Computed values

| Crystal | System | Functional | Remark | Result |
|---|---|---|---|---|
| Pca2_1 HfO<sub>2</sub> (011) slab in vacuum (8 cation layers) | polar along c, both faces bare | HSE06 on r²SCAN+rVV10 geometries | not checked against measurements; it may have no barrier to the lower form; only metastable; the k-mesh can miss a band edge | IE (positive polar face) 4.99 eV; ionization energy of the negative polar surface 7.17 eV; P+ surface electron affinity 1.54 eV; E<sub>vac</sub> − E<sub>CBM</sub> at the negative polar face 3.73 eV; theoretical energy gap (counting any surface states) 3.44 eV |
| Pca2_1 ZrO<sub>2</sub> (100) slab in vacuum (6 cation layers) | polarization along c, 1×2 supercell of 51 Å², unpassivated, 2 Nd on Zr sites plus 1 V_O, dopants in the central layers | r²SCAN+rVV10 | not checked against measurements; the doped film is only metastable; the k-mesh can miss a band edge; 4f levels left out | ionisation energy on the higher-vacuum-level side 7.57 eV; depth of the valence band maximum below the lower of the two surface vacuum levels 7.15 eV; electron affinity of the surface with the higher vacuum level 3.99 eV; E<sub>EA</sub> on the low-vacuum-level side of the slab 3.57 eV; theoretical energy gap (counting any surface states) 3.59 eV |
| a free-standing (111) film of 10 cation layers cut from polar orthorhombic (Pca21) Hf0.5Zr0.5O2 | polar axis c, Hf and Zr in alternate planes, with 4 H2O taken up on each face and 1 × (H⁺ taken off on the positive face and H⁺ added on the negative face) per 45 Å² cell | r²SCAN+rVV10 | the same calculation in HSE06 missed its lab check; some molecules are loosely bound and turn easily; sensitive to the arrangement of H; the k-mesh can miss a band edge | ionisation potential from the bulk valence band maximum at the positively polarised face 5.89 eV; bulk-based ionization potential (IP) of the negative polar face 5.04 eV |
| unsupported (101) thin film of I41/amd anatase TiO<sub>2</sub> with a thickness of 6 metal-atom layers | bare 2×1 supercell of 39 Å² with 1 Zr substituting for Ti, dopants at mid-film | one-shot HSE06 on r²SCAN+rVV10 orbitals and geometries | not checked against measurements; the k-mesh can miss a band edge | ionisation energy on the higher-vacuum-level side 8.42 eV; depth of the valence band maximum below the lower of the two surface vacuum levels 8.35 eV |
| unsupported ZnO(110) film (NaCl structure, Fm-3m, 10 cation layers) | (2×2) cell, 3 HF(ads)/51 Å² on each side | one-shot HSE06 on r²SCAN+rVV10 orbitals and geometries | not checked against measurements; sensitive to the arrangement of H; the k-mesh can miss a band edge | E<sub>vac</sub> − E<sub>VBM</sub> averaged over both surfaces 7.05 eV; mean electron affinity of the two faces 3.96 eV; theoretical energy gap (counting any surface states) 3.09 eV |
| freestanding HfO<sub>2</sub> membrane with (111) faces and 6 cation layers, derived from the monoclinic P21/c polymorph | lanthanum doping in the outermost cation plane, 2 La in place of Hf plus 1 O vacancy per 49 Å², bare surfaces | r²SCAN+rVV10 | not checked against measurements; the k-mesh can miss a band edge | vacuum level on the side nearer the dopants minus the valence band edge energy 6.37 eV; IE (face away from the dopants) 7.00 eV; E<sub>EA</sub> at the dopant-side face 2.02 eV; EA (far face) 2.64 eV; theoretical energy gap (counting any surface states) 4.36 eV |
| freestanding rutile-type TiO<sub>2</sub> (P42/mnm) nanosheet with (110) faces and a thickness of 6 cation layers | 2×1, bare, 2 Sm for Ti and 1 O vacancy per cell (38 Å²), dopants in the cation layer just beneath the outermost one | one-shot HSE06 on r²SCAN+rVV10 orbitals and geometries | not checked against measurements; the k-mesh can miss a band edge; 4f levels left out | vacuum level on the side nearer the dopants minus the valence band edge energy 8.67 eV; IE (face away from the dopants) 8.39 eV |
| a free-standing (101) film of 6 cation layers cut from tetragonal (P42/nmc) Hf0.5Zr0.5O2 | indexed on a 3.6 × 3.6 × 5.2 Å cell, Hf and Zr in alternate planes, bare, doped with 1 Ce for Hf per 45 Å² cell, dopants in the middle layers | one-shot HSE06 on r²SCAN+rVV10 orbitals and geometries | not checked against measurements; the k-mesh can miss a band edge | E<sub>vac</sub> − E<sub>VBM</sub> averaged over both surfaces 7.89 eV; mean electron affinity of the two faces 3.38 eV; theoretical energy gap (counting any surface states) 4.51 eV |
| freestanding (110)-oriented tetragonal ZrO<sub>2</sub> (P42/nmc) thin film with a thickness of 2 cation layers | indices referred to a 3.6 × 3.6 × 5.2 Å cell, in-plane lattice parameters optimized, as-cut areas used, clean surfaces | one-shot HSE06 on r²SCAN+rVV10 orbitals and geometries | not checked against measurements; the film left that phase as it relaxed, and what it became depends on the search; the k-mesh can miss a band edge | E<sub>vac</sub> − E<sub>VBM</sub> averaged over both surfaces 9.36 eV; mean electron affinity of the two faces 3.03 eV; theoretical energy gap (counting any surface states) 6.33 eV |
| unsupported (10-10) nanosheet of 6 cation layers taken from the wurtzite polymorph of ZnO (P6_3mc) | 2×1 surface cell, unpassivated surfaces, 1 In_Zn and 1 N_O co-doping per 34 Å² supercell, dopants in the first (outermost) cation layer | one-shot HSE06 on r²SCAN+rVV10 orbitals and geometries | not checked against measurements; the k-mesh can miss a band edge | vacuum level on the side nearer the dopants minus the valence band edge energy 6.76 eV; IE (face away from the dopants) 6.84 eV; E<sub>EA</sub> at the dopant-side face 4.49 eV; EA (far face) 4.57 eV; theoretical energy gap (counting any surface states) 2.27 eV |
| Pbcn GeO<sub>2</sub> (001) slab model (α-PbO<sub>2</sub> prototype, 8 cation layers, no substrate) | Miller indices referred to a 4.3 × 5.3 × 4.8 Å cell, clean surface | r²SCAN+rVV10 | the same calculation in HSE06 missed its lab check; the k-mesh can miss a band edge | bulk-referenced ionization potential (average of the two surfaces) 9.09 eV |
| isolated Al<sub>2</sub>O<sub>3</sub>(010) slab of 10 cation layers built from the θ phase (C2/m) | indices for (a, b, c) = (11.8, 2.9, 5.6) Å, 3 H<sub>2</sub>O(ads) per 64 Å² on each side | r²SCAN+rVV10 | the same calculation in HSE06 missed its lab check; sensitive to the arrangement of H; the k-mesh can miss a band edge | bulk-referenced ionization potential (average of the two surfaces) 7.40 eV |